Simulation summary

HSE06-D3(BJ)//r²SCAN+rVV10 gives the reaction O-Hf(NMe2)3* → O-HfH(NMe2)2* + MeN=CH2 (β-hydride elimination; following O-H* + Hf(NMe2)4 → O-Hf(NMe2)3* + HNMe2; the grafted Hf is bonded to two O of the surface) on hydroxylated m-HfO2(-111), OH_t = 2.3 nm⁻² and OH_br = 2.3 nm⁻² (t = terminal, br = bridging) (1.31 nm² cell) (remark: not checked against measurements; the saddle may be that of another motion) an activation energy E_a of 2.03 eV, a backward barrier from the adsorbed products of 0.27 eV and an overall reaction barrier, maximum energy rise from any state to a subsequent state, including product desorption of 2.53 eV.